the reaction CHNH* → HCN* + H* on Co/Si-terminated CoSi2(110) by r2SCAN+rVV10//rev-vdW-DF2 (remark: not checked against measurements) → ΔrE for separately adsorbed species 0.35 eV
amorphous Si3N4 surface with 4.3 NH2 nm⁻² and 4.3 NH nm⁻², reaction [C2H2N3]* + Ru(tmm)(CO)3 → [C2H2N3]Ru(tmm)(CO)2* + CO (Ru(tmm)(CO)3 = tricarbonyl(trimethylenemethane)ruthenium) at a full inhibitor layer of 1,2,4-triazole (bound by triazole + NH2* → C2H2N3* + NH3; 3.4 per nm²), less one molecule per cell,, simulation cell cross-section 1.16 nm² by optB88-vdW//r2SCAN+rVV10 (remark: not checked against measurements; its edge-sharing tetrahedra may be unusually reactive; one patch of a glass that a learned potential made; the separated products may be too high; the slab has a lower form) → reaction energy from the separated reactants to the separated products 0.25 eV
bare Cu(111) surface, reaction HfI4 → HfI3* + I*, simulation cell cross-section 0.88 nm² by r2SCAN+rVV10 (remark: not checked against measurements) → reaction energy from the separated reactants to the adsorbed products -2.74 eV
surface reaction CH3NH2_ads → CH3_ads + NH2_ads on tetragonal WSi2(112), Si termination by r2SCAN+rVV10//rev-vdW-DF2 (remark: not checked against measurements) → ΔrE for separately adsorbed species -1.39 eV
amorphous SiO2 with 4.1 OH/nm², reaction [C2H3O2]* + Hf(MeCp)2Me2 → Me* + [C2H3O2]Hf(MeCp)2Me (Hf(MeCp)2Me2 = dimethylbis(methylcyclopentadienyl)hafnium) at a full inhibitor layer of acetic acid (bound by AcOH + OH* → C2H3O2* + H2O; 3.4 per nm²), simulation cell cross-section 1.45 nm² by HSE06-D3(BJ)//r2SCAN+rVV10 (remark: not checked against measurements; one patch of a glass that a learned potential made; the slab has a lower form) → reaction energy from the separated reactants to the adsorbed products -1.45 eV
elementary step SiHN(C(CH3)(NCH3))(CH3)* → SiH* + Me-amd* on the (0001) surface of ruthenium, Me-amd: N,N'-dimethylacetamidinate by r2SCAN+rVV10//rev-vdW-DF2 (remark: not checked against measurements) → ΔrE for separately adsorbed species -0.17 eV
reaction SiCl* + H* → HCl* + Si* on Si-terminated MnP-type RhSi(011) (axes b < a < c) by RPBE//rev-vdW-DF2 (remark: not checked against measurements) → ΔrE for separately adsorbed species 1.05 eV
Ta(NH3)Cl4(ads) → TaCl4(ads) + NH3(ads) on ε-TaN(10-11) (N termination) by RPBE//rev-vdW-DF2 (remark: this method puts whole depositions too far uphill) → ΔrE for separately adsorbed species -0.75 eV
a-SiN:H ([H] = 20 at.%, cell composition Si44N62H26), reaction Si-H + H2S → Si-SH + H2 of one molecule with one Si-H bond, attack at Si bearing 2 H and 2 N, leaving H attached to 1 Si, one 1.48 Å bond chosen as representative by r2SCAN+rVV10 (remark: this method missed its lab check on reaction energies; the glass is a bond-switching model) → final-state energy relative to the free reactant molecule and pristine glass (by-product in the gas phase, negative if exoergic) 0.16 eV
Si(100)-(2×1) with Cl-Si-Si-Cl surface dimers (one Cl per dimer atom), reaction MoO2Cl2 → MoO2Cl2(Cl)* (in which the surface's Si-Cl bond parts, with what it took from the surface in brackets), simulation cell cross-section 1.18 nm² by HSE06-D3(BJ)//r2SCAN+rVV10 (remark: not checked against measurements) → reaction energy from the separated reactants to the adsorbed products -0.55 eV
(100)-(2×1) Si0.5Ge0.5 with one F on each dimer atom, etch step (*Si)2(*SiF)GeF + F2(g) → (*Si)(*SiF)GeF2 + *SiF (F2 breaking the Ge-Si back bond), initial bond lengths at one Ge site: Ge–F 1.74 Å, Ge–Si 2.40, 2.41, 2.46 Å, cell area 1.22 nm² by ωB97M-V//r2SCAN+rVV10 (remark: not checked against measurements; one random arrangement of the alloy) → reaction energy from the separated reactants to the product -6.49 eV
CHCHCHCHCHC* fragmentation step giving CHCHCH* + CHCHC* on a TiN(100) slab with an N/Ti mixed termination by RPBE//rev-vdW-DF2 (remark: not checked against measurements) → ΔrE for separately adsorbed species 1.23 eV